* orthorhombic Y₂SrSe₄ (No. 62): r2SCAN+rVV10 calculated band gap 1.8 eV
* monoclinic Ca₂Ge₃O₈ (No. 12): evGW0 calculated band gap 6.2 eV
* MgGe2O3 (Pnma): r2SCAN calculated band gap 1.8 eV
* BaIn2As2 (P2/m): HSE06 calculated band gap 0.6 eV
* orthorhombic SmK₃O₃ (No. 74): DD-r2SCANH (remark: 4f levels left out) calculated band gap 4.1 eV
* tetragonal ordered PbSe₀.₇₅S₀.₂₅ (No. 123): HSE06 calculated band gap 0.7 eV
* hexagonal cadmium selenide (No. 186): DD-r2SCANH with spin-orbit coupling calculated band gap 1.7 eV [expt.: CdSe (hexagonal (α)): band gap = 1.7 eV (direct)]
* cesium silver bismuth chloride double perovskite: DD-RSH-CAM with spin-orbit coupling calculated band gap 3.5 eV [expt.: band gap = 2.77 eV (elpasolite (double perovskite), powder, indirect)]
* monoclinic Cd₂Si₂SbAs₃ (No. 5): HSE06 calculated band gap 1.1 eV
* tetragonal BeHgS₂ (No. 122): DD-RSH-CAM with spin-orbit coupling calculated band gap 2.8 eV
* cubic Ag₂Pd₆S (No. 225): HSE06 calculated band gap 0.0 eV
* BaRhBi (Pnma): r2SCAN calculated band gap 0.0 eV